First-principles data

At the r2SCAN+rVV10 level, a free-standing (100) film of 8 cation layers cut from polar orthorhombic (Pca21) Hf0.5Zr0.5O2 (polar axis c, Hf and Zr in alternate planes, bare) (remark: not checked against measurements) shows an effective coordination number (ECN) in cation layer 1, counting from the positively polarised face of 4.9, an effective coordination number (ECN) in cation layer 2, counting from the positively polarised face of 6.2, an effective coordination number (ECN) in cation layer 3, counting from the positively polarised face of 6.6, an effective coordination number (ECN) in cation layer 4, counting from the positively polarised face of 6.7, an effective coordination number (ECN) in cation layer 5, counting from the positively polarised face of 6.7 and an effective coordination number (ECN) in cation layer 6, counting from the positively polarised face of 6.6.

At the ωB97M-V without VV10//ωB97X-D3(BJ) level, gaseous InF3(py) (name: trifluoro(pyridine)indium) (remark: not checked against measurements) shows a static electronic polarizability (α$_{xx}$ + α$_{yy}$ + α$_{zz}$)/3 of 13.8 Å³.

At the r2SCAN+rVV10 level, a regular C-C bond near the interface of SiO2 on the polar faces of 4H-SiC (model 4) (1.1 Å into the 4H-SiC from interface 1, the Si face, (0001), of 4H-SiC against SiO2, total charge 0, reaction: C-C + HCl → C-Cl + H-C) (remark: one path at one site in one model; not checked against measurements) shows a forward reaction barrier of 4.39 eV.

At the rev-vdW-DF2 level, adsorbed layer of P atoms on Al/Co-terminated CoAl(110) (0.91 nm² cell) shows a Φ at 13.2 adsorbates per nm² of 5.24 eV, an adsorbate Bader charge, averaged over the adlayer, at 13.2 adsorbates/nm² of -0.30 e, a Φ at 15.4 adsorbates per nm² of 5.05 eV, an adsorbate Bader charge, averaged over the adlayer, at 15.4 adsorbates/nm² of -0.23 e, a Φ at 17.6 adsorbates per nm² of 5.14 eV and an adsorbate Bader charge, averaged over the adlayer, at 17.6 adsorbates/nm² of -0.20 e.

According to ωB97M-V//ωB97X-D3(BJ), the gas-phase dissociation TaCl2(NMe2)⁻ → TaCl2 + NMe2⁻ (remark: not checked against measurements; a ground state's spin is unsure) has a reaction energy for dissociation at 0 K of 4.47 eV.

At the HSE06 level, an O atom (bonded to 2 Zn at 2.02 to 2.04 Å and 2 Hf at 2.11 to 2.20 Å; 0.6 Å into the amorphous InGaZn4O7 from the interface) in a stack of amorphous InGaZn$_4$O$_7$ capped with amorphous HfO$_2$ (remark: one small model of the interface) shows a q_O (IAO, ground state) of -1.05 e.

According to r2SCAN+rVV10 on rescaled rev-vdW-DF2 geometries, Mo in place of one Si atom 0.6 Å below the Co/Si-terminated CoSi(100) surface (remark: the same calculation in rev-vdW-DF2 missed its lab check on pure metals; the slab may have a lower magnetic state; the clean slab may be magnetic) has a substitutional formation energy E$_{form}$ (Mo supplied by solid molybdenum, Si removed to solid silicon) of 1.73 eV.

According to RPBE, a Si dangling bond (backed by three C) near the interface of Al2O3 on 4H-SiC(0001) (0.8 Å into the 4H-SiC from interface 1, the Si face, (0001), of 4H-SiC against Al2O3, total charge 0, reaction: Si• + H2O → Si-OH + H) (remark: one path at one site in one model; an end point may not be fully relaxed; the path dips below its end; more than one step, with one saddle converged; not checked against measurements) has a reverse reaction barrier of 0.27 eV.